DFT-r2SCAN predicts that CuLaCsO3 (space group C2/m, #12) has a mean electron effective mass of 1.90 electron masses.
r2SCAN+rVV10 gives C9H9BrO (space group P21/c, #14) a mean electron effective mass of 3.10 electron masses.
DFT-r2SCAN gives LiPd2O4 (space group Imma) a mean electron effective mass of 0.94 electron masses.
DFT-r2SCAN predicts that Ag3F4 (space group I-42d) has a mean electron effective mass of 6.30 electron masses.
r2SCAN+U gives PaCr2CuO8 (space group I-4m2, #119) a mean electron effective mass of 1.80 electron masses.
r2SCAN+rVV10 gives In5AgTe8 (space group P-42m, #111) a mean electron effective mass of 0.13 electron masses.
r2SCAN+U gives LiSr3FeO6 (space group R-3c) a mean electron effective mass of 5.90 electron masses.
r2SCAN+U+rVV10 gives TiVI6 (space group P-31m) a mean electron effective mass of 2.60 electron masses.
r2SCAN+U predicts that MnCsPO3F3 (space group P21, #4) has a mean electron effective mass of 29.00 electron masses.
r2SCAN+rVV10 gives BF3 (space group P21/c, #14) a mean electron effective mass of 0.66 electron masses.
DFT-r2SCAN predicts that Ag2ZnF8 (space group P21/c) has a mean electron effective mass of 1.50 electron masses.
DFT-r2SCAN gives GeSiON2 (space group Cm, #8) a mean electron effective mass of 0.46 electron masses.
DFT-r2SCAN predicts that InCd2NaO4 (space group I-42m, #121) has a mean electron effective mass of 0.22 electron masses.
DFT-r2SCAN gives xenotime-type LuAsO4 a mean electron effective mass of 0.44 electron masses.
DFT-r2SCAN predicts that OsTaLiSi (space group F-43m, #216) has a mean electron effective mass of 0.34 electron masses.
DFT-r2SCAN gives Nb3P6TeO24 (space group R3, #146) a mean electron effective mass of 5.60 electron masses.
DFT-r2SCAN gives ScBa2O3Br (space group P4/nmm, #129) a mean electron effective mass of 0.77 electron masses.
DFT-r2SCAN predicts that Ag3Ca2AsO6 (space group C2/m, #12) has a mean electron effective mass of 0.48 electron masses.
DFT-r2SCAN gives TcNa4N3 (space group Cc, #9) a mean electron effective mass of 9.50 electron masses.
r2SCAN+rVV10 predicts that Cr2BaSe4 (space group Pmmn, #59) has a mean electron effective mass of 1.70 electron masses.
DFT-r2SCAN gives CaC2 (space group I4/mmm, #139) a mean electron effective mass of 0.46 electron masses.
DFT-r2SCAN gives Sr(NO2)2·H2O (space group P21, #4) a mean electron effective mass of 18.00 electron masses.
r2SCAN+rVV10 gives K6GeBr8 (space group R-3) a mean electron effective mass of 2.60 electron masses.
DFT-r2SCAN predicts that CuY2O4 (space group I4/mmm, #139) has a mean electron effective mass of 0.87 electron masses.
r2SCAN+rVV10 predicts that C12H12AgK5N2O22S4 (space group P-1, #2) has a mean electron effective mass of 18.00 electron masses.
r2SCAN+rVV10 predicts that C8H4ClNO2 (space group Pna21, #33) has a mean electron effective mass of 2.60 electron masses.
r2SCAN+rVV10 gives RbCaBr3 (space group Pnma) a mean electron effective mass of 0.36 electron masses.
r2SCAN+rVV10 gives HgAg2SiTe3Se (space group Cm, #8) a mean electron effective mass of 0.17 electron masses.
r2SCAN+rVV10 predicts that Al(HPO4)(H2PO4)·H2O (space group P21/c) has a mean electron effective mass of 0.51 electron masses.
r2SCAN+rVV10 gives beta-HgCu2I4 a mean electron effective mass of 0.27 electron masses.
r2SCAN+rVV10 gives K2BaI4 (space group C2/m) a mean electron effective mass of 0.79 electron masses.
DFT-r2SCAN gives Li4AsF (space group Cmc21, #36) a mean electron effective mass of 0.54 electron masses.